Simulation summary

Q: What does r2SCAN+rVV10 give for the band of the C-H stretch of CH2 bonded to C and N (the higher in wavenumber of 2 such; 2 modes per cell) at the reacting site after the step Hf(NEtMe)4 → Hf(NEtMe)3* + NEtMe* on bare Si(100), with buckled dimers (p(2×2)) (1.2 nm² cell) (remark: the product may have lower forms)?
A: The mean length of the stretching bonds is 1.097 Å, the Cartesian force constant between the bond's two atoms (along the bond) is 28.5 eV/Å² and the share of the named motion in the band is 79 %.

Q: What does rev-vdW-DF2 give for the band of the Si-O stretch of OH bonded to Si (mixed with the bend of OH bonded to Si; motion of the slab's own bonds; 2 modes per cell) at the reacting site before the step Mo(CO)6 → Mo(CO)5* + CO on alpha-cristobalite SiO$_{2}$ (101) surface carrying 4.9 × 10¹⁴ single silanols/cm² (slab model with a cell area of 1.6 nm²)?
A: The mean length of the stretching bonds is 1.645 Å.